DFT results

| Crystal | Symmetry | Case | Theory | Remark | Result |
|---|---|---|---|---|---|
| matlockite-type BaFCl | P4/nmm | +1.6% biaxial strain in the (001) plane | HSE06@PBE | - | theoretical electronic band gap 6.94 eV |
| Sr₂Cu₃O₄Cl₂ | I4/mmm | - | PW91 | doubtful | heat of formation -1.69 eV/atom |
| Ca₃BiCl₃ | Pm-3m | - | DFT (r2SCAN) | - | mean atomic volume 30.9 Å3/atom |
| Mn3Pd3AsP2 | P-6 | - | PET-OMat-S (machine-learned potential) | - | heat of formation -0.35 eV/atom |
| AlTaO4 | P-4m2 | - | r2SCANh | - | theoretical electronic band gap 4.24 eV |
| Ti3Hf2Zr3Si8 | Pmm2 | - | DFT (r2SCAN) | - | near-Fermi-level density of states (DOS, window half-width ≈ 0.4 eV) 0.481 states/eV per atom |
| PrV₄Ir₄Al₄ | I4/mmm | - | DFT-PBE | - | heat of formation -0.48 eV/atom |
| PdNiSi₂ | Pmm2 | -1.5% uniaxial strain along [001] | DFT (r2SCAN) | - | near-Fermi-level density of states (DOS, window half-width ≈ 0.4 eV) 0.255 states/eV per atom |